Task: estimate the r2SCAN+rVV10 result for K$_{3}$RbCl$_{4}$F$_{4}$ (space group Amm2).
Answer: alloy formation enthalpy from the I4/mmm parent compounds RbClF and KClF 5.343 meV atom⁻¹